Compound; Space group; Case; Functional; Remark; Formation enthalpy [eV/atom]
GaMoO2; No. 166; -; DFT-r2SCAN; -; -1.46
PbPd6Sb; No. 12; C2/m order; DFT-r2SCAN; -; -0.34
AlNaTe2; No. 164; -; DFT-r2SCAN; -; -0.76
BaAsP2; No. 2; -; DFT-HSE06; -; -0.76
Pb3SiC6; No. 160; -; BEEF-vdW; -; 1.49
PbAg4; No. 166; -; AM05; doubtful: it includes the strain energy of another functional's geometry; 0.14
SiSe; P63mc; -; MACE-MPA-0 (machine-learned potential); doubtful: it includes the strain energy of another functional's geometry; 0.24
Ti5Si; Cmmm; -; RPA@r2SCAN; -; -0.25